Within ωB97M-V/SMD//B3LYP-D4, aqueous HF + H3O⁺ + Al(OH)F(H2O)-NHAl(OH)2(H2O) (AlN cluster model), intermediate of Al-N bond cleavage (3 further explicit waters, etchant at 1 mol/L, its parts already together, a path on which the metal first binds the new group; at this point: with the bond whole and a new group other than water on the metal) is found to have an Al–N(leaving group) Wiberg bond index of 0.40, a charge of the central Al in Knizia's intrinsic atomic orbital scheme of 1.52 e and a q_IAO(leaving N) of -1.04 e.